{"compound": "HI/NiAl(110), clean surface", "system": "molecular adsorption, coverage 1.08 nm⁻²", "method": "r²SCAN+rVV10", "remark": "at best metastable, as a reacted form is lower in r2SCAN+rVV10", "shortest bond from adsorbate H to surface Ni [Å]": 1.82, "largest change in I-H bond length on adsorption [Å]": 0.134}